First-principles data

CCl2La2 (P-3m1) was studied in RPA@r2SCAN (remark: doubtful: it includes the strain energy of another functional's geometry), where its formation enthalpy equals -1.56 eV per atom.
In3Ir4Sn3 (P2/m) was studied in GGA-PBEsol, where its formation enthalpy equals -0.17 eV per atom.